HSE06 run on (001)-oriented Au2Cu surface in I4/mmm, no. 139, 11.4 Å thick film (remark: doubtful) finished: DOS near E_F (about ±0.2 eV) = 0.264 states/eV per atom
HSE06 run on Y3Ru3Ga8 in C2/m, no. 12, Pt_Ru (4-fold site), sublattice concentration 1/6 finished: DOS near E_F (about ±0.4 eV) = 0.371 states/eV per atom
r2SCAN+rVV10 run on CaO4Cl2, Va_Ca[0] in a sheet, calculated in a cell of 28 atoms finished: net spin magnetization integrated over the cell = 2 μB, max. atomic spin moment m_s = 0.078 μB
TM run on La4CoSnBi in P21/m, no. 11, Va_La[0] (next to 2 Bi, 1 Co, 4 La and 3 Sn), calculated in a cell of 28 atoms finished: DOS near E_F (about ±0.4 eV) = 0.649 states/eV per atom
N12 run on CaPd2InGa, (100)-oriented slab, ~9 Å thick, indexed on the ordered crystal's axes finished: DOS near E_F (about ±0.2 eV) = 0.510 states/eV per atom
HSEsol run on Fe2PtNiN in P4/mmm, no. 123, Co_Ni, sublattice concentration 1/6 finished: net spin magnetization integrated over the cell = 41.3 μB, max. atomic spin moment m_s = 3.229 μB
HISS run on Ga4Al3N7 in Cm, no. 8 finished: calculated widest gap in the density of states around E_F = 5.037 eV, calculated occupied-unoccupied gap = 5.037 eV
AM05 run on Zn3Ta2O8 in C2/c, no. 15, Ge_Zn (site 1 of 2), sublattice concentration 1/6 (remark: doubtful: it includes the strain energy of another functional's geometry) finished: ΔE_sub = 1.6 eV
r²SCAN run on CaAl4 in I4/mmm, (100) surface, 8.6 Å film finished: average nearest-neighbour interatomic distance = 2.753 Å, slab thickness between the outermost nuclei = 6.890 Å, smallest interatomic separation = 2.571 Å
vdW-DF2 run on CrRh4Ga3 in R-3m, no. 166 finished: DOS near E_F (about ±0.4 eV) = 0.519 states/eV per atom, spin polarization ratio near the Fermi energy = 49.79 %, max. atomic spin moment m_s = 2.740 μB
SG4 run on MgTi3C in Pm-3m, no. 221, In_Mg, sublattice concentration 1/8 finished: DOS near E_F (about ±0.4 eV) = 0.645 states/eV per atom
v2-sregTM run on (001)-oriented Ti2Mo6Al surface in C2/m, no. 12, 9.6 Å thick film finished: electron work function = 3.7 eV
BEEF-vdW run on Ta6NbVC4 in P3m1, Cr substituting for V, 1 in 4 (remark: doubtful) finished: net spin magnetization integrated over the cell = 0.959 μB, max. atomic spin moment m_s = 0.784 μB
PBEsol run on FeCo2 in R3m, Mn substituting for Co (16-fold site), 1 in 16 finished: lattice parameter a = 4.575 Å, length of lattice vector c = 11.04 Å, average distance from the dopant site to its 16 nearest neighbors = 2.717 Å, change in cell volume per atom = 0.614 %
HSE03 run on (110)-oriented MgScZr2 surface in P4mm, no. 99, 8.9 Å thick film finished: electron work function = 3.5 eV
r²SCAN run on (11-20)-oriented Sr2CuGa surface in R3m, no. 160, 4.3 Å thick film finished: average nearest-neighbour interatomic distance = 2.722 Å, slab thickness between the outermost nuclei = 2.301 Å, smallest interatomic separation = 2.388 Å